Computed values

At the RPBE level, niobium shows a C44 of 16.74 GPa. In the lab, Nb (Im-3m) shows a C44 of 28.73 GPa (bcc, single crystal, 300 K).

According to PET-MAD-S 1.6 (machine-learned potential), Sn₄AuPd₆Ag in P-3m1 has a C44 of 18.63 GPa, a ν_VRH of 0.407, a polycrystalline longitudinal sound velocity of 3.624 km s⁻¹, a shear sound speed (polycrystalline) of 1.438 km s⁻¹ and a θD from the mean sound velocity of 187.2 K.